First-principles data

With GGA-PBEsol, we obtain for a 6-atom Al cluster on TiN(111) capped by 1 ML F occupying the N sites of the following layer (best structure from the search, no reaction with the substrate) (remark: the same calculation in r2SCAN+rVV10 missed its lab check; the intact adatom is only metastable; rests on an intact structure that is metastable against reacting with the surface; an idealized termination) a binding energy per atom against isolated adatoms (positive if bound) of 0.97 eV.

Calculations on gaseous OBr2 (name: oxygen dibromide) with binary-encounter-Bethe (BEB) theory on Hartree-Fock orbitals with an ωB97M-V threshold (remark: this method missed its lab check) yield a peak total electron-impact ionization cross section of 8.92 Å².

Calculations on Ir migration by the vacancy mechanism in NiAl (space group Pm-3m) (starting from Ir on Al's site and a vacancy of Al, whose lowest pair has Ir moved to Ni's site, rich limits set by the pure elements or spontaneous vacancies, ignoring other compounds) with optB86b-vdW on r²SCAN geometries (remark: the same calculation in r2SCAN missed its lab check; a lower, disordered structure isn't counted; an upper bound; diffusion in real samples may be far faster) yield an activation energy of diffusion with equilibrium vacancies (Ni-rich) of 2.53 eV and an activation energy of diffusion with equilibrium vacancies (Al-rich) of 3.59 eV.

With PBE0-D4//rev-vdW-DF2, we obtain for gaseous Hf2(C6H15NSi)2(NMe2)4 in the saturated vapor over solid Hf2(C6H15NSi)2(NMe2)4 (C6H15NSi has SMILES CC[Si]([N-2])(CC)CC) (molecular solid, P21/c, 2 f.u. per primitive cell, assumed isostructural with the titanium analogue) (remark: the same calculation in rev-vdW-DF2 missed its lab check on differences between like compounds; melting and decomposition are ignored; this method overstates metal-organics' vapor pressures, on average over tenfold) a mole fraction (at the temperature where the vapor pressure is 1 Torr) of 1.

Calculations on the gas-phase ion-pair formation e⁻ + Te(NMe2)2 → Te(NMe2)⁻ + NMe2⁺ (rearranged) + e⁻ with ωB97M-V//ωB97X-D3(BJ) (remark: not checked against measurements) yield a thermochemical threshold energy at 0 K of 5.87 eV.

With PBEsol on rescaled r²SCAN geometries, we obtain for an isolated 1.19 nm thick (111) slab of Ag (space group No. 225) (5 atomic layers thick, top surface covered by an ordered chlorine overlayer at 6.9 atoms nm⁻², T = 300 K, current ∥ [1-21]) (remark: not checked against measurements; the adsorbed atoms are so close that they probably repel and overlap) a ballistic conductance per width (Fermi level shifted by -0.2 eV) of 12.4 G₀/nm, a ballistic conductance per width (Fermi level shifted by -0.1 eV) of 11.9 G₀/nm, a ballistic conductance per width (Fermi level shifted by +0.1 eV) of 10.9 G₀/nm and a ballistic conductance per width (Fermi level shifted by +0.2 eV) of 10.7 G₀/nm.

Calculations on N_O near the interface of the SiO2-capped polar faces of GaN (GaN(000-1)/a-SiO2, N face, interface 2, 6.0 Å into a-SiO2, site coordinated by 2 Si) with HSE (remark: one site in one model; a metastable level; includes a wider rearrangement of the stack; not converged with the cell's size; this method missed its lab check) yield a transition level above valence band of GaN (+2/+1) of 2.17 eV, a transition level below conduction band of GaN (+2/+1) of 1.04 eV, a transition level above valence band of amorphous SiO2 (+2/+1) of 3.20 eV and a transition level below conduction band of amorphous SiO2 (+2/+1) of 4.28 eV.

With r²SCAN ΔSCF, we obtain for a hafnium–germanium defect pair (Hf_La–Ge_La) in hexagonal La2O3 (charge +2, atom: O with 1 Ge at 1.81 Å, 1 Hf at 2.17 Å and 2 La at 2.56 to 2.57 Å, 1.8 Å from the defect) (remark: such values missed their lab check) a core-level O 1s binding-energy shift (relative to the same site in the perfect crystal) of 1.53 eV, a core-level O 1s binding-energy shift (relative to the mean over O's sites in the perfect crystal) of 1.66 eV, an initial-state part of the O 1s shift (relative to the same site in the perfect crystal) of 1.12 eV and a final-state (screening) part of the O 1s shift (relative to the same site in the perfect crystal) of 0.41 eV.

With r²SCAN+rVV10, we obtain for a loss peak (mostly the O-H stretch of OH bonded to Hf; the lower in wavenumber of 2 such) in the infrared difference spectrum (after less before, reacting groups only, field normal to the surface, 20 cm-1 line width) of the step O-H* + O-Hf(OH)3* → (O)2Hf(OH)2* + H2O (earlier: HfCl4 binds at O-H and loses Cl as HCl, then H2O replaces the grafted group's Cl with OH, releasing HCl (three times)) on a-SiO2 terminated by OH at an areal density of 4.1 nm⁻² (computational cell 1.5 nm² in area) (remark: such values missed their lab check in r2SCAN+rVV10; one small patch, and a learned potential made the glass; the product may have lower forms) a harmonic wavenumber of 3828 cm-1.

Calculations on the reaction Cu(hfac)(cod)* → Cu(cod)* + hfac* on Al-terminated θ-CuAl2(001) precovered with 3.8 CH3 per nm² (1.83 nm² cell, cod: 1,5-cyclooctadiene, hfac: hexafluoroacetylacetonate) with RPBE//rev-vdW-DF2 (remark: the surface itself rearranges; a bond is so stretched that an adsorbate may be little more than its pieces; an adsorbed state may be short-lived; it may split as it lands; the search may have missed a lower arrangement of the layer) yield an activation barrier from the adsorbed reactant of 0.07 eV.

With LAK on r²SCAN geometries, we obtain for an In atom (bonded to 5 O; 3.78 Å from the defect) at an O vacancy (charge 0; the missing O was bonded to 3 In; nearest metals In at 1.6 Å, In at 1.9 Å, In at 2.1 Å, In at 3.6 Å and In at 3.6 Å) in In-Zn-O in the amorphous phase (In:Zn at. ratio 5:1) (remark: such values missed their lab check, which had only other elements; a learned potential made the glass) a quadrupole coupling C_Q of ¹¹⁵In of 229 MHz.

Calculations on interstitial O near the interface of amorphous Al2O3 on amorphous InGaZn4O7 (6.7 Å into the amorphous InGaZn4O7 from interface 1, bonded to 2 O at charge +2, bonded to 1 Ga + 1 In + 2 Zn at charge -2) with HISS (remark: one site in one model; a metastable level in HSE06; the glass itself may hold the carrier; the same calculation in HSE06 missed its lab check) yield a transition level above valence band of amorphous InGaZn4O7 (0/-1) of 2.57 eV.

With optB86b-vdW on r²SCAN geometries, we obtain for Co migration by the vacancy mechanism in RuSi (space group Pm-3m) (on Si's site, paired with a vacancy of Si) (remark: not checked against measurements; a structure wasn't relaxed in its final electronic state; may not be converged with the cell's size) a solute-vacancy binding energy (positive if they attract) of 0.10 eV.

Calculations on an extra Mn atom in hydrogenated amorphous silicon nitride (SiN:H) with 20% H (charge 0, mean over cells) with r²SCAN (remark: not checked against measurements; the glass is a bond-switching model; a lower path may be missing; the guest binds to a flaw of the glass in some cells) yield a barrier to migrate 10 Å from its lowest site of 2.58 eV.

With BEEF-vdW on rev-vdW-DF2 geometries, we obtain for an ordered monolayer of the thiol C6H5F9S (R-SH → RS* + ½ H2, R = 1H,1H,2H,2H-perfluorohexyl) on (111) face of bare rhodium (molecules packed at 2.3 per nm², 1 to a cell) (remark: not checked against measurements) a reaction energy per molecule (from the uncoated surface and the gas, negative if favourable) of -1.89 eV and a work function of the uncoated surface of 5.36 eV.

Calculations on an ordered monolayer of the amine C4H11N (R-NH2 → RNH2*, R = butyl) on (110) face of bare copper (molecules packed at 5.58 per nm², 1 to a cell) with rev-vdW-DF2 (remark: this kind of calculation missed its lab check; such tilts were far too large) yield a tilt of the tails from the surface normal of 8 degrees.

With PBE0-D3(BJ)/SMD//B3LYP-D4, we obtain for Si-Ge bond breaking by F⁻(aq) in SiGe modeled as a Si(GeH3)(OH)2-GeH3 cluster (with 2 extra explicit water molecules and 1 M etchant, via an associative route) (remark: this method missed its lab check; ωB97M-V's barriers for Ge and SiGe are far above those from measured etch rates) a Gibbs energy barrier at 25 °C (largest rise from the reactants or any minimum reached first) of 29.8 kJ/mol and a log10 of the Eyring rate per bond in s⁻¹ (25 °C, 1 mol/L of etchant) of 7.6.

With PBE0-D3(BJ)/SMD//B3LYP-D4, we obtain for the aqueous cleavage of the Si-Sb bond of SiH2(OH)-SbH2 (a cluster model of antimony-doped silicon) by water (helped by NH3) (3 further explicit waters, etchant at 1 mol/L, associative path) (remark: this method missed its lab check) a Gibbs energy of the product complex relative to the separated reactants (25 °C) of -38.6 kJ/mol.

Calculations on the reaction AlCl3* + TMEDA(g) → AlCl3(TMEDA)* (TMEDA = tetramethylethylenediamine) at a top Al atom (originally bonded to 3 O) on bare amorphous Al2O3 (1.11 nm² cell) with r²SCAN+rVV10 (remark: not checked against measurements; a state may be metastable; crowded by its periodic images; one patch of a glass that a learned potential made) yield a reaction energy of the ligand's uptake of -0.95 eV.

Calculations on the reaction Ga(C2H5)2* → GaH(C2H5)* + C2H4(g) (β-hydride elimination; the group's β H atom goes to the Ga atom that bore the alkyl) at the two atoms of one dimer (Ge-Ga(C2H5)2 and Ge-H) on otherwise H-covered Si(001)-2×1, with its top layer of Ge (simulation box cross-sectional area: 2.36 nm2) with r²SCAN+rVV10 (remark: its k-points omit Γ, so the gap may be too wide) yield a calculated gap of the thin slab with its surface states (before the step) of 2.01 eV, a calculated gap of the thin slab with its surface states (at the transition state) of 2.01 eV and a calculated gap of the thin slab with its surface states (after the step, with any gaseous product gone) of 2.02 eV.

Calculations on gaseous NbCl5(SMe2) (name: pentachloro(dimethyl sulfide)niobium) with r²SCAN-D4//ωB97X-D3(BJ) (remark: not checked against measurements; DFT may falsely share the charge between the ion's pieces) yield an adiabatic ionization energy (the cation is in loosely held pieces) of 8.54 eV.

Calculations on a vacancy–lithium defect pair (V_N–Li_Al) in wurtzite AlN (charge +2, spin 1/2, about Cs symmetry, nucleus: Li with 3 N at 1.86 to 2.20 Å, part of the defect, 2.2 Å from the atom with the most spin) with PBEsol on HSE06 geometries yield an isotropic ⁷Li hyperfine coupling a of -8.56 MHz, an axial ⁷Li hyperfine coupling b (A∥ = a + 2b) of 2.31 MHz, a quadrupole coupling eQVzz/h of ⁷Li of 0.46 MHz and a net spin on the atom (in its Voronoi cell) of 0.030 electrons.

With r²SCAN with HSE06 band edges, we obtain for Co on Si's site in Si2CN4 (space group Aea2) (remark: a further charge may be stable; this method missed its lab check) a highest stable charge of 1 e and a lowest stable charge of -2 e.

With r²SCAN, we obtain for C on S's site next to W on Mo's site in 2H-MoS2 (space group P63/mmc) (2H polytype, at the measured lattice, charge -1, Cs symmetry, local vibrational mode: the 3rd highest of 3) a share of the mode's kinetic energy (on the defect's C) of 0.93, a share of the mode's kinetic energy (on a Mo 2.05 Å from the defect's C) of 0.03 and an angle of the motion from the c axis (for the defect's C) of 79 degrees.

Calculations on interstitial hydrogen in amorphous indium zinc oxide (In:Zn = 2:1) (168-atom supercell, sample 5) with HSE06 + transition-state theory with r²SCAN prefactors (remark: a learned potential made the glass; the activation energy is too high, to judge by measurements) yield a log10 of the diffusivity's Arrhenius prefactor in cm²/s (charge +1, 100 to 400 °C) of -0.9.

Calculations on interstitial O in amorphous InGaZnO4 (at a site where it rests at charge 0 as a peroxide ion, with O bonded to Ga at 1.86 Å, Ga at 2.25 Å, and O bonded to Zn at 1.92 Å, Fermi level at the conduction band minimum, against ½O2) with DD-PBE0 (remark: a learned potential made the glass; not checked against measurements, and a related check on crystals missed; one site in one model) yield a formation energy (charge -2) of -2.39 eV.

With rev-vdW-DF2 on r²SCAN+rVV10 geometries, we obtain for the reaction Si-N + HCl → Si-Cl + H-N of one molecule with one Si-N bond in amorphous Si4O5N2 (at one 1.62 Å bond picked for a low transition state, with the attacked Si bonded to 4 N, and the leaving N to 2 Si at an angle of 142° to the bond) (remark: the same calculation in r2SCAN+rVV10 missed its lab check on reaction energies; a learned potential made the glass; the attacked bond doesn't fully break) a reaction energy (from the free gas and the empty glass, negative if favourable) of -0.88 eV.

Calculations on a gold-for-aluminum substitution in zinc-blende AlSb with HSE yield a distance from the Au atom to its nearest neighbour, Sb (charge 0) of 2.65 Å and a displacement of the Au atom from the lattice site (charge 0) of 0.14 Å.

With HSE06 on r²SCAN geometries, we obtain for an O atom (bonded to 3 Ga; 3.03 Å from the defect) at an O vacancy holding one H (charge -1; as H on metal; the missing O was bonded to 2 In and 2 Zn; nearest metals Zn at 1.7 Å, Zn at 1.9 Å, In at 2.4 Å, Zn at 2.5 Å and Ga at 3.2 Å) in amorphous indium gallium zinc oxide with an atomic ratio of In:Ga:Zn = 3:1:1 (remark: such values missed their lab check; a learned potential made the glass; it may ionize in a larger cell; metals trap two of the electrons, and in HSE06 such forms are almost never as stable as charge +1; includes a lasting rearrangement of the glass) a quadrupole coupling C_Q of ¹⁷O of 6.23 MHz.

Calculations on the ligand transfer F* + BCl3 → Cl* + BFCl2, which hands Cl to a top Al atom (originally bonded to 5 F) on α-AlF3(01-12) at its fivefold site (1.92 nm² cell) with RPBE//r²SCAN+rVV10 (remark: not checked against measurements) yield an energy of the most strongly bound state found (relative to the separated reactants) of -0.16 eV.

Calculations on an O atom (in C2H5O; bonded to C, and to Hf of the surface) of reacted Si(OEt)4 (split into C6H15O3Si (on Hf and O) and C2H5O (on Hf)) on surface-fluorinated monoclinic HfO2(001) bearing 7.6 bridging fluorine atoms per square nanometer (surface concentration Γ = 0.95 nm⁻²) with PBEsol ΔSCF on r²SCAN+rVV10 geometries (remark: its lab check passed, but had no case like this; one of several forms of this termination; the surface is metastable, as it has a lower form; other products may be lower) yield a core-level O 1s binding energy (from the vacuum level of the adsorbate-free surface, calibrated to one measured line) of 536.55 eV and a core-level O 1s binding-energy shift (relative to the substrate's own line) of 0.04 eV.

With ωB97M-V/SMD//B3LYP-D4, we obtain for the second transition state in the aqueous cleavage of the Si-O bond of Si(OH)2-O in the ring Si(OH)2O(SiH2O)2 (a cluster model of strained SiO2) by H2F3⁻ (3 further explicit waters, etchant at 1 mol/L, associative path; at this point: Si-O breaks and H transfer) a Si-O Wiberg bond order (bond to the leaving group) of 0.28, an intrinsic atomic orbital charge on the central Si of 1.94 e and an intrinsic atomic orbital charge on the leaving O of -0.94 e.